Simulation summary

When a-InGaZnO<sub>4</sub> with interstitial H (168-atom model no. 1) is calculated with HSE06 (relaxed in HSE06) (remark: a learned potential made the glass; the activation energy is too high, to judge by measurements; the highest saddle's energy is only estimated), the percolation barrier for migration, referenced to the deepest site, charge +1 is 1.44 eV.